DFT results

* Hf1 Se3 Tl2 in P2_1/m: r2SCAN+rVV10 total magnetic moment per atom 0.00 μB/atom